1. Ir$_2$NiRu$_5$Cu$_4$ [Cm, No. 8]: r2SCAN (remark: doubtful: it includes the strain energy of another functional's geometry) ΔH$_{mix}$ relative to IrNi$_3$Cu$_2$ (P$\bar{3}$m1) and IrRu$_3$Cu$_2$ (P$\bar{3}$m1) 26.55 meV atom⁻¹